DFT results

(CH3)3CNH2 adsorbed on NH-precovered Ir(111) with 7.8 NH per nm², 1.03 nm² cell by RPBE//rev-vdW-DF2 (remark: the same calculation in rev-vdW-DF2 missed its lab check on clean surfaces; the layer has a lower arrangement that the search missed) -> adsorption energy (negative if bound) 0.06 eV